According to HSE06, Ba replacing Hf (BaHf) in monoclinic HfO2 [No. 14] (charge -1, spin 1/2, about C1 symmetry, nucleus: Ba with 8 O at 2.38 to 3.27 Å, part of the defect, 4.43 Å from the atom with the most spin) (remark: this charge is never the stable one) has a C_Q(¹³⁷Ba) of -118 MHz, a quadrupolar asymmetry parameter η_Q of 0.74, a site spin magnetisation (Voronoi-cell integration) of 0.023 electrons, a l = 0 projected spin population in the atom's PAW sphere of 0.002 electrons, a spin-up minus spin-down p occupation in the atom's PAW sphere of 0.016 electrons and an atomic d spin population ρ_d (PAW sphere) of 0.008 electrons.